Simulation summary

Cs2 I6 Th1 in Fm$\bar{3}$m, no. 225 by HSE03 -> calculated smallest direct gap 3.804 eV
HfSeH2 in R-3m, sheet, 1 layer by r2SCAN+rVV10 -> calculated smallest direct gap 1.292 eV
Bi1 Cl1 F2 in Cmcm, no. 63, (001) slab, 7.2 Å film by HSEsol -> calculated smallest direct gap 4.612 eV
Cl5 Cs2 Tl1 in I4mm, no. 107, (100) slab, 15.4 Å film by HSE06 -> calculated smallest direct gap 3.614 eV